formula  symmetry  system  method  remark  result
NaBeAs  P-6m2  on the lattice of NaBeP  DFT (LDA)  -  lowest Γ-point phonon frequency excluding acoustic modes (imaginary reported as negative) 145.8 cm-1
CdPbF6  No. 148  -  SevenNet-0 (machine-learned potential)  doubtful: it relaxed to a cell whose proportions differ from the given one's by over 8%  lowest Γ-point phonon frequency excluding acoustic modes (imaginary reported as negative) 84.70 cm-1
NbPO5  P4/nmm  +1.6% biaxial strain in the (100) plane  SevenNet-0+D3(BJ) (machine-learned potential)  -  lowest Γ-point phonon frequency excluding acoustic modes (imaginary reported as negative) 25.39 cm-1
CsRbCd2As2  P4mm  -  PET-MAD-S 1.6 (machine-learned potential)  -  lowest Γ-point phonon frequency excluding acoustic modes (imaginary reported as negative) 57.64 cm-1; orientation-averaged phonon thermal conductivity at room temperature 1.306 W/mK; basal-plane (⊥ c) lattice thermal conductivity at room temperature 1.695 W/mK; c-axis κ_lat at room temperature 0.527 W/mK; κl,avg (300 K, no isotope scattering) 1.308 W/mK
Li3AuSe2  R-3c  -  DFT (r2SCAN)  -  lowest Γ-point phonon frequency excluding acoustic modes (imaginary reported as negative) 48.03 cm-1; average high-frequency dielectric constant 5.811; long-wavelength refractive index n∞ averaged over polarisation directions 2.410; double refraction (ne − no) 0.576
Ta2RuCN2  Pm  -  DFT-PBEsol  -  lowest Γ-point phonon frequency excluding acoustic modes (imaginary reported as negative) -42.35 cm-1
SnGe5Si2  No. 35  -  DFT-PBEsol  -  lowest Γ-point phonon frequency excluding acoustic modes (imaginary reported as negative) 61.88 cm-1
Sr4Sb2O  No. 107  -  DFT (r2SCAN)  -  lowest Γ-point phonon frequency excluding acoustic modes (imaginary reported as negative) 53.16 cm-1; average high-frequency dielectric constant 7.156; long-wavelength refractive index n∞ averaged over polarisation directions 2.675